Holes in Bi2Ge3Se6 (R3m) was studied in r2SCAN with spin–orbit coupling (remark: The undoped crystal's own electrons and holes change the coefficient by 10 μV/K or more up to 10²⁰ per cm³ at 300 K, up to 10²¹ at 600 K and up to 10²¹ at 900 K, and the second set's often at heavier doping and lower temperature too. Those values, of which some even have their sign reversed, hang on the overlap, and on giving electrons and holes the same relaxation time. r2SCAN can close a real gap. HSE06 gives these bands no gap), where its maximum S²σ/τ at 300 K equals 0.013 ×10¹⁰ W/(m K² s), its maximum S²σ/τ at 600 K equals 0.0047 ×10¹⁰ W/(m K² s) and its maximum S²σ/τ at 900 K equals 0.17 ×10¹⁰ W/(m K² s).